Simulation summary

m-HfO<sub>2</sub>, Nb-on-Hf substitution next to a La-on-Hf substitution, charge +2, spin 1, about C1 symmetry, nucleus: Nb with 7 O at 1.87 to 2.27 Å, part of the defect, 7.77 Å from the atom with the most spin by r2SCAN on HSE06 geometries (remark: not checked against measurements; the sign means little, as η is near 1) → nuclear quadrupole coupling constant for niobium-93 73.2 MHz